Formula, Symmetry, Case, Theory, B_0 [GPa], experiment
MoFePt2, No. 47, -, EAM (force field), 218, -
MgGeN2, R3m, -, PBEsol+D3(BJ), 138, -
HgZn2STe2, No. 156, -, PET-OMat-S (machine-learned potential), 43, -
TiPdSn, No. 216, constrained to the HfPdSn lattice, GGA-PBEsol, 94, -
In2AlNP2, No. 156, -, GGA-PBEsol, 86, -
rock-salt YN, No. 225, -, GGA-PBEsol, 171, -
CrMnAs2, No. 26, -, MACE-MPA-0 (machine-learned potential), 60, -
Ni4TiAl3, No. 229, -, GGA-PBEsol, 175, -
W4SSe6Te, No. 8, -, PET-OMat-S+D3(BJ) (machine-learned potential), 55, -
ScTaB4, No. 47, -, PET-OMAD-S (machine-learned potential), 222, -
KMnSb, P4/nmm, -, GGA-PBEsol, 27, -
WAs, No. 109, -, GGA-PBEsol, 222, -
Mg2LaPd9, No. 166, -, PET-OMat-S (machine-learned potential), 118, -
Y2Sc2AlN5, R3m, -, PET-OMAD-S (machine-learned potential), 188, -
MoNbN2, No. 123, -, PET-OMat-S (machine-learned potential), 304, -
Ba3ZrHf2O9, No. 65, -, MACE-MPA-0+D3(BJ) (machine-learned potential), 162, -
Cd5S2Se2Te, R3m, -, PET-OMat-S (machine-learned potential), 45, -
W, -, -, GGA-PBE, 304, bulk modulus = 307 GPa
hexagonal close-packed Al, -, initial structure: hcp, PET-MAD-S 1.6 (machine-learned potential), 86, Al (Fm-3m): bulk modulus = 75.5 GPa (99.996% purity)
Pb2CGe, P-4m2, -, PBE+D3(BJ), 50, -
AgLu2Ge2, P4/mbm, -, PET-OMat-S (machine-learned potential), 83, -
MgCu2N2, No. 164, -, PET-OMAD-S (machine-learned potential), 151, -
tungstenite (WS2), No. 194, -, rVV10, 60, bulk modulus = 61 GPa
Ru2GeSi, No. 4, -, PET-OMat-S (machine-learned potential), 179, -